DFT results

* melt-quenched amorphous InGaZnO₄, C_Zn defect: HSE06 (remark: this method failed its lab check; a learned potential made the glass; often metastable) standard deviation of the thermodynamic transition level ε(+2/0) with respect to the VBM, over sites 0.18 eV
* a-CoNbSiB (atomic ratio Co:Nb:Si:B = 58:16:16:10): r2SCAN (remark: a learned potential made the glass) density ρ 7.90 g/cm^3
* amorphous Ge31Sb7Se62: r2SCAN+rVV10 (remark: a learned potential made the glass; its conductivities tend to be high) k_min(300 K) in the Cahill-Pohl model 0.27 W m⁻¹ K⁻¹, high-temperature minimum thermal conductivity (Cahill model) 0.27 W m⁻¹ K⁻¹, longitudinal wave velocity 2.26 km s⁻¹, shear wave velocity 1.25 km s⁻¹
* melt-quenched amorphous GeSbTeS (atomic ratio Ge:Sb:Te:S = 49:9:21:21): r2SCAN with HSE06's shift (remark: a learned potential made the glass) n(1550 nm) 4.252